Simulation summary

At the HSE06 level, ZnCoO2 (space group P-4m2, no. 115) shows a largest spin moment on one atom of 2.432 μB.

According to HSE06, a two-dimensional crystal of PtSnZr2S8 (space group C2/m, no. 12) (2 layers thick) has an ionization potential of 6.99 eV.

According to r2SCAN, NaCuAs (space group P63/mmc) (remark: doubtful) has a density of states within about 0.4 eV of the Fermi level of 0.527 states/eV per atom.

According to PBEsol, F replacing N (F_{N}) in rocksalt HfN (1 out of 16) has a substitution energy of 1.42 eV.

According to LDA, a neutral N vacancy (site 2 of 2) in BN (space group P-6m2) (48-atom cell) (remark: doubtful: the moment doesn't fit the electron count, so bands are partly filled on this k-mesh) has a net spin moment of the cell of 0.777 μB and a largest spin moment on one atom of 0.139 μB.

According to PBEsol, a (11-20)-oriented surface of AlAg (space group R-3m, no. 166) (film 8.7 angstroms in thickness) has a work function of 4.45 eV.

At the r2SCAN level, a two-dimensional crystal of TaS2 (remark: doubtful) shows a density of states within about 0.4 eV of the Fermi level of 0.602 states/eV per atom.

At the r2SCAN level, the (010) surface of FeSb2 (space group Pnnm) (9.6 Å film) (remark: doubtful) shows a density of states within about 0.2 eV of the Fermi level of 0.308 states/eV per atom.

At the PET-OMat-S (machine-learned potential) level, Ge7C (space group P-3m1, no. 164) shows an elastic constant C44 of 39.87 GPa, a Poisson's ratio (Hill average) of 0.232 and a Vickers hardness (empirical estimate) of 6.504 GPa.

At the r2SCAN level, a (11-20)-oriented surface of GaInSb2 (space group P3m1, no. 156) (film 6.8 angstroms in thickness) shows an electron affinity of 4.39 eV.

According to LDA, ilmenite-type TiMgO3 has a density of 4.029 g/cm³, a mean distance to the nearest neighbour of 1.889 Å, a lattice constant a of 5.006 Å, a lattice constant c of 13.69 Å and a mean distance from Ti to its 6 nearest neighbours of 1.963 Å. Measurements on it find a density of 3.84 g/cm³ (rhombohedral) and a = 5.053, c = 13.89 Å (ilmenite, powder).

According to PBEsol, a (001)-oriented surface of orthorhombic PtSi (space group Pnma, no. 62) (film 11.8 angstroms in thickness) has a surface energy of 1.71 J/m2.

According to PBE, Al2TaScSi2 (space group C2, no. 5) has a lattice constant a of 5.073 Å, a lattice constant b of 8.590 Å, a lattice constant c of 5.173 Å, a density of 5.610 g/cm³, a mean distance to the nearest neighbour of 2.696 Å and a mean distance from Al to its 10 nearest neighbours of 2.824 Å.

At the LDA level, a neutral N vacancy defect (Vac_{N}) (next to 3 Sn and 1 Zn) in SnZnN2 (space group R3m, no. 160) (cell size N_atoms = 28) shows a calculated gap between filled and empty levels of 0.000 eV.

According to r2SCAN, a neutral In vacancy defect (Vac_{In}) (site 2 of 2) in Al2GaIn2P5 (space group Cm, no. 8) (30-atom simulation cell, with respect to the elemental phases) has a formation energy of 4.19 eV.

At the r2SCAN level, a neutral Ti-on-Al antisite defect (Ti_{Al}) (13-fold site) in Al16Ir7Ti6 (space group Fm-3m, no. 225) (29-atom simulation cell, with respect to the elemental phases) shows a formation energy of -0.21 eV.